According to RPBE//rev-vdW-DF2, the reaction Ni(tmeda)Cl2(g) + 3 Al(CH3)3(g) → NiAl(s) + 2 Al(CH3)2Cl(g) + tmeda(g) + 5 CH3(g) (tmeda: tetramethylethylenediamine) (remark: this method missed its lab check, putting depositions too far uphill) has an electronic reaction energy of 5.09 eV, a reaction free energy with each gas at 1 bar (200 °C) of 1.77 eV, a reaction free energy with each gas at 1 bar (300 °C) of 1.18 eV and a reaction free energy with each gas at 1 bar (400 °C) of 0.61 eV.
According to HSE06 on r²SCAN geometries, an H atom (neighbours In at 1.91 Å (which has 6 O), In at 1.98 Å (5 O); nearest O at 2.51 and 2.57 Å) at interstitial H (charge -1; as H on metal; nearest metals In at 1.9 Å, In at 2.0 Å, In at 2.8 Å, In at 3.3 Å and In at 3.6 Å) in amorphous In2O3 (remark: such values missed their lab check, which had only other elements; a learned potential made the glass; usually not the lowest form at this charge) has a quadrupole coupling C_Q of ²H of 0.038 MHz and a field-gradient asymmetry η of 0.63.
According to HSE, Ag on Zn's site next to interstitial Zn in wurtzite ZnO (P63mc) (in its lowest form at each charge) (remark: not checked against measurements) has a relaxation volume (charge +1, Fermi level at the valence band top) of 19.1 Å³, a relaxation volume (charge +1, Fermi level at the conduction band bottom) of 21.7 Å³, a slope of the formation energy with tensile biaxial strain in the (001) plane (charge +1, Fermi level at the valence band top) of -158 meV/%, a slope of the formation energy with tensile strain under uniaxial stress along [100] (charge +1, Fermi level at the valence band top, minimum over orientations) of -47 meV/% and a slope of the formation energy with tensile strain under uniaxial stress along [100] (charge +1, Fermi level at the valence band top, maximum over orientations) of -41 meV/%.
According to LC-ωPBE-D3(BJ)/SMD//B3LYP-D4, the H3PO4-promoted aqueous-phase hydrolysis of the Si-O linkage in the Si(OH)3-OSi(OSiH3)3 cluster representing SiO2 (3 further explicit waters, etchant at 1 mol/L, associative path) (remark: this method missed its lab check) has a Gibbs energy barrier at 25 °C (largest rise from the reactants or any minimum reached first) of 64.3 kJ/mol and a log10 of the Eyring rate per bond in s⁻¹ (25 °C, 1 mol/L of etchant) of 1.5.
According to r²SCAN, Cu substituting for Sn in rutile tin dioxide (P42/mnm, no. 136) (net spin 3 μB at charge 0 and 2 μB at charge -1) (remark: the spin is unsure; such values missed their lab check) has an effective phonon energy (charge 0, along the 0/-1 configuration coordinate) of 27 meV, a relaxation energy (charge -1, from the geometry of charge 0) of 0.36 eV, a Huang Rhys factor (charge -1, from the geometry of charge 0) of 5.7, an effective phonon energy (charge -1, along the 0/-1 configuration coordinate) of 37 meV and an emission width at 0 K (electron capture at charge 0) of 0.38 eV.
According to PBEsol ΔSCF on r²SCAN geometries, a W atom (bonded to 1 O at 2.06 Å and 10 W at 2.69 to 3.25 Å; bonded to the added O; 4.4 Å into the electrode from the electrode's other outer plane) at interstitial O (3.3 Å into the electrode from the electrode's outer plane) in a stack of a-Al2O3 between two W(110) contacts (6.2 extra O/nm²) (remark: atoms' shifts narrowly missed their lab check; one small model of the interface; the stack has a lower, rebuilt form) has a core-level W 4f7/2 binding energy (from the Fermi level, calibrated to one measured line) of 31.34 eV, a core-level W 4f binding-energy shift (relative to the mean line inside the electrode without the defect) of 0.18 eV, an initial-state part of the W 4f shift (relative to the mean line inside the electrode without the defect) of 0.28 eV and a final-state (screening) part of the W 4f shift (relative to the mean line inside the electrode without the defect) of -0.10 eV.
According to r²SCAN on HSE06 geometries, O on As's site next to Te on As's site in zinc-blende GaAs (F-43m) (charge +1, spin 1/2, about C1 symmetry, nucleus: Ga with 3 As at 2.46 Å, with the most spin) (remark: this charge is never the stable one) has a net spin on the atom (in its Voronoi cell) of 0.370 electrons.
According to rev-vdW-DF2, Si2H6* dissociation to 2 SiH3* on the Si termination of CoSi2(111), precovered with 9.9 Cl per nm² (1.12 nm² cell) (remark: this method missed its lab check on clean surfaces' barriers; the surface itself rearranges; the layer has a lower arrangement that the search missed; the layer rearranges into a higher form than its reference, and a lower one may exist; may include a further rebuilding of the surface; no saddle, and the path may rise further) has an energy of the proposed path's top above the adsorbed reactant of 4.19 eV.